Calculations on Pb3TeSeI2 (space group Cm, monoclinic) with r2SCAN yield a hole mass (harmonic mean over directions) of 0.433 m_e.

Calculations on Mo<sub>2</sub>VReTe<sub>8</sub> (space group Imm2, No. 44) (+2% equibiaxial strain in (010), other strain components zero) with HSE06 yield a theoretical band gap of 0.68 eV.

Calculations on Mg<sub>2</sub>AgAlTe<sub>4</sub> (space group I-42m, No. 121) (biaxial ε<sub>∥</sub> = -0.5%, (100) plane) with PET-OMAD-S (machine-learned potential) yield a volume of 31.5 Å³/atom.

With EV93, we obtain for NiPbCl<sub>6</sub> (space group R-3, No. 148) (remark: doubtful) a mean electronic relative permittivity of 9.069 and a long-wavelength refractive index (mean over directions) of 3.011.